{"formula": "amorphous Al2O3 with 7.2 OH per 100 Å² of surface", "case": "reaction C3H9OSi* + H* → C3H10OSi at a full inhibitor layer of (diethylamino)trimethylsilane (bound by SiMe3(NEt2) + H* → SiC3H9* + C4H11N; 2.7 per nm²), 1.11 nm² supercell", "xc": "transition-state theory on ωB97M-V//r2SCAN+rVV10", "remark": "r2SCAN+rVV10 missed its lab check on layers' densities and losses; one patch of a glass that a learned potential made; the slab has a lower form", "Arrhenius activation energy of the forward reaction (250 °C) [eV]": 0.45, "log10 of the rate constant of the forward reaction in s⁻¹ (250 °C)": 8.7, "log10 of the reverse rate constant in s⁻¹ (250 °C)": 11.4, "Arrhenius activation energy of desorption of the gaseous product (250 °C) [eV]": 1.08, "log10 of the rate constant of desorption of the gaseous product in s⁻¹ (250 °C)": 8.3}